[r²SCAN] Si2CGe (space group I-42d), -2.25% biaxial strain in the (001) plane: strain energy per atom = 12.89 meV atom⁻¹, average of the two in-plane principal stresses (tension taken as positive) = -6.292 GPa
[r2SCAN+D3(BJ)] BaB2GeO6 (space group No. 148), -1.5% uniaxial deformation along [0001]: strain energy per atom = 0.554 meV atom⁻¹, axial stress under uniaxial loading (tensile positive) = -1.026 GPa
[r²SCAN] ordered GaAs0.25P0.25Sb0.5 (space group No. 82), +1.5% strain along [100], no Poisson relaxation: strain energy per atom = 1.826 meV atom⁻¹, axial stress under uniaxial loading (tensile positive) = 1.556 GPa
[SevenNet-0 (machine-learned potential)] ordered Ge0.5Si5.5C (space group No. 160), -0.8% uniaxial deformation along [0001]: strain energy per atom = 0.443 meV atom⁻¹, axial stress under uniaxial loading (tensile positive) = -1.024 GPa
[HSE06] Ru2YGeSi (space group No. 107), under biaxial strain of +1% in the (001) plane: strain energy per atom = 3.311 meV atom⁻¹, average of the two in-plane principal stresses (tension taken as positive) = 3.140 GPa
[PET-OMat-S (machine-learned potential)] cobalt platinum palladium silicide Co2PtPdSi2 (space group No. 99), +0.75% uniaxial deformation along [110]: strain energy per atom = 0.429 meV atom⁻¹, axial stress under uniaxial loading (tensile positive) = 1.456 GPa
[PBEsol] 21R-silicon carbide, +3.6% strain along [1-100], no Poisson relaxation: strain energy per atom = 19.65 meV atom⁻¹, axial stress under uniaxial loading (tensile positive) = 16.50 GPa
[OFR2] CaWO4 (space group I41/a), -3% uniaxial strain along [001]: strain energy per atom = 4.709 meV atom⁻¹, axial stress under uniaxial loading (tensile positive) = -3.677 GPa
[MS-B86bl] ordered Sc0.5In0.5N (space group No. 156), -4.5% strain along [1-100], no Poisson relaxation: strain energy per atom = 21.92 meV atom⁻¹, axial stress under uniaxial loading (tensile positive) = -9.914 GPa
[CHGNet 0.3.0 (machine-learned potential)] AgAlSe2 (space group P3m1), +1.5% uniaxial strain along [1-100] (remark: doubtful: this method may have relaxed the cell to another structure than the given one): strain energy per atom = -20.99 meV atom⁻¹, axial stress under uniaxial loading (tensile positive) = -1.442 GPa
[r2SCAN+rVV10] Sn2PtSe6 (space group P-31m), -0.75% biaxial strain in the (0001) plane: strain energy per atom = 1.266 meV atom⁻¹, average of the two in-plane principal stresses (tension taken as positive) = -1.080 GPa
[r²SCAN] beryllium zinc telluride BeZn3Te4 (space group No. 115), under biaxial strain of -2.4% in the (100) plane: strain energy per atom = 10.60 meV atom⁻¹, average of the two in-plane principal stresses (tension taken as positive) = -2.660 GPa
[PBEsol] ordered Hf0.5Ti0.5O2 (space group No. 109), +3.6% strain along [001], no Poisson relaxation: strain energy per atom = 21.05 meV atom⁻¹, axial stress under uniaxial loading (tensile positive) = 15.77 GPa
[PBEsol] wurtzite beryllium sulfide (space group No. 186), under biaxial strain of +0.75% in the (11-20) plane: strain energy per atom = 0.916 meV atom⁻¹, average of the two in-plane principal stresses (tension taken as positive) = 1.628 GPa
[PBEsol] RhAsSe (space group No. 198), under biaxial strain of -0.75% in the (111) plane: strain energy per atom = 1.667 meV atom⁻¹, average of the two in-plane principal stresses (tension taken as positive) = -2.083 GPa
[PET-MAD-S 1.6 (machine-learned potential)] Lu-Cu-In compound LuCu4In (space group No. 216), under biaxial strain of +2.4% in the (001) plane: strain energy per atom = 8.652 meV atom⁻¹, average of the two in-plane principal stresses (tension taken as positive) = 3.820 GPa